According to r2SCAN, the zirconium–fluorine complex (Zr<sub>Si</sub>–F<sub>O</sub>) in alpha-quartz SiO<sub>2</sub> (charge -1) has a net Bader charge of one silicon atom located 2.3 Å from the centre of the defect of 1.96 e, an average net Bader charge of 2 oxygen atoms at a distance of 2.4 Å from the defect centre of -1.46 e, a net Bader charge of one oxygen atom located 2.9 Å from the centre of the defect of -1.49 e, a net Bader charge of one oxygen atom located 3.1 Å from the centre of the defect of -1.63 e, a net Bader charge of one oxygen atom located 3.2 Å from the centre of the defect of -1.61 e and a net Bader charge of one oxygen atom located 3.3 Å from the centre of the defect of -1.62 e.
At the r2SCAN on r2SCAN+rVV10 geometries level, a surface Si atom (bonded to 3 Si, and to O of the adsorbate; level with the adsorbate-free surface's top heavy atom) beside reacted trifluoroacetylacetone (enol) (turned into C5H6F3O2 (with H from the slab, on Si)) on (2×1)-reconstructed Si(100) surface with each dimer atom capped by one H (coverage 0.85 per nm²) (remark: other products may be lower) shows a Q<sub>Bader</sub> of Si (ground state) of 0.73 e and a final-state Bader charge of Si, including the core-hole charge of -0.28 e.